r2SCAN+U predicts that Mg₂FeTeO₆ (P1) has an average QTAIM atomic volume of Mg of 4.7 Å³, an average QTAIM atomic volume of Fe of 9.8 Å³, an average QTAIM atomic volume of Te of 8.6 Å³ and an average QTAIM atomic volume of O of 13.4 Å³.
r2SCAN gives Cs₂HPO₃ (Pnma) an average QTAIM atomic volume of Cs of 36.4 Å³, an average QTAIM atomic volume of H of 13.2 Å³, an average QTAIM atomic volume of P of 3.8 Å³ and an average QTAIM atomic volume of O of 18.8 Å³.